DFT results

## hexafluoroacetylacetone (enol) adsorbed on amorphous Si3N4 with 4.3 NH2 and 4.3 NH per nm², coverage 0.86 per nm², reacted: split into C5HO2F6 (unbound) and H (on N), 1 O-H bond opened
RPBE-D3//r²SCAN+rVV10 results
remark: not checked against measurements; one small patch, and a learned potential made the glass; the surface is metastable, as it has a lower form; other products may be lower
E_ads for reactive adsorption from the gas phase (negative if exothermic): -1.40 eV

## CF₃COOH(ads) on dehydrated amorphous SiO₂, 1.4 free OH per 100 Å², strained Si exposed, coverage 0.69 per nm², reacted: split into C2O2F3 (on Si) and H (on O), 1 O-H bond opened
ωB97M-V//r²SCAN+rVV10 results
remark: the same calculation in r2SCAN+rVV10 missed its lab check; one small patch, and a learned potential made the glass; the surface is metastable, as it has a lower form; other products may be lower
E_ads for reactive adsorption from the gas phase (negative if exothermic): -2.27 eV

## NbCl₅ on unpassivated, bare Rh(111), coverage 1.01 per nm², reacted: split into NbCl4 (on Rh) and Cl (on Rh), 1 Nb-Cl bond opened
rev-vdW-DF2 results
remark: the same calculation in r2SCAN+rVV10 missed its lab check; other products may be lower
E_ads for reactive adsorption from the gas phase (negative if exothermic): -3.75 eV

## HCOOH on a clean silicon (100) surface, p(2×2) reconstruction with asymmetric (buckled) dimers, coverage 0.85 per nm², reacted: split into CHO2 (on Si) and H (on Si), 1 O-H bond opened
rev-vdW-DF2//r²SCAN+rVV10 results
remark: the same calculation in r2SCAN+rVV10 missed its lab check; other products may be lower
E_ads for reactive adsorption from the gas phase (negative if exothermic): -2.42 eV